DFT results

Task: estimate the r2SCAN+rVV10 result for an unsupported (001) nanosheet comprising 6 cationic layers of m-ZrO2 (P21/c) (p(2×1), clean surfaces, 1 substitutional Al at Zr sites with 1 F at O sites per 54 Å² cell, dopants in the middle of the film) (remark: not checked against measurements).
Answer: d_min(Al–F) 2.35 Å and mean change in the vectors of bonds distant from the dopant sites 0.03 Å